First-principles data

| formula | symmetry | case | functional | remark | substitutional energy [eV] |
|---|---|---|---|---|---|
| TlSe-type InGaTe2 | I4/mcm | Cu substituting for Ga, 1 in 8 | LDA | - | 1.3 |
| Sc6RuTe2 | P31m | Mo on the Sc site (11-fold site), substitution level 1/18 | r²SCAN | - | 2.1 |
| RhCoNi4Al6 | Pmm2 | Zn substituting for Ni (site 4 of 4), 1 in 8 | PET-OMat-S (machine-learned potential) | - | 1.4 |
| rock-salt ScSe | - | Na on the Sc site, substitution level 1/16 | r2SCAN+SOC | - | -0.2 |
| CaNbO3 | R3c | Na substituting for Ca, 1 in 6 | r²SCAN | - | 0.9 |
| chalcopyrite CdSiP2 | - | Sb on the P site, substitution level 1/16 | optB86b-vdW | doubtful: it includes the strain energy of another functional's geometry | 1.0 |
| HfZrMoN3 | P-6m2 | Ti on the Zr site (site 1 of 2), substitution level 1/8 | PET-MAD-S 1.6 (machine-learned potential) | - | 0.1 |
| ZnGa2O4 | Imma | Mg on the Zn site, substitution level 1/4 | GGA-PBEsol | - | -2.9 |
| Mn2FeCo | Pmm2 | Re substituting for Mn (next to 2 Co, 4 Fe and 6 Mn), 1 in 16 | GGA-PBEsol | - | 0.3 |
| Sn2GeSi5 | P3m1 | Sb on the Ge site (site 2 of 2), substitution level 1/6 | LDA | doubtful: it includes the strain energy of another functional's geometry | 0.7 |
| L12 TaRh3 | - | vanadium on the Ta site, substitution level 1/8 | optB88-vdW | doubtful: it includes the strain energy of another functional's geometry | 1.0 |
| Mg10LaPd2 | Fmmm | Ba substituting for La, 1 in 4 | MACE-MPA-0 (machine-learned potential) | - | 0.4 |
| Cd5HgSe6 | R3 | Sb on the Se site (site 3 of 4), substitution level 1/12 | r²SCAN | - | 2.4 |
| PdSn4 | C2/m | Pt on the Pd site, substitution level 1/6 | rev-vdW-DF2 | doubtful: it includes the strain energy of another functional's geometry | -0.2 |
| β-PbO | - | Ir on the Pb site, substitution level 1/16 | LDA | doubtful: it includes the strain energy of another functional's geometry | 3.9 |
| Ti3SnO8 | P2 | N on the O site (site 2 of 4), substitution level 1/32 | r²SCAN | - | 5.1 |